First-principles data

| Formula | Space group | Case | Method | Remark | Quadrupole coupling eQVzz/h of ¹⁷O [MHz] | Net spin on the atom (in its Voronoi cell) [electrons] |
|---|---|---|---|---|---|---|
| baddeleyite-type hafnium dioxide | - | Fe atom occupying a Hf lattice site, charge -1, spin 5/2, about C1 symmetry, nucleus: O with 1 Fe at 1.97 Å and 2 Hf at 2.05 to 2.11 Å, 1.97 Å from the atom with the most spin | r²SCAN on HSE06 geometries | - | -2.01 | 0.158 |
| α-quartz silicon dioxide | No. 154 | H interstitial neighboring a Zr atom occupying a Si lattice site, charge 0, spin 1/2, about C1 symmetry, nucleus: O with 2 Si at 1.61 to 1.62 Å, 3.36 Å from the atom with the most spin | r²SCAN on HSE06 geometries | this charge is never the stable one | -5.16 | 0.035 |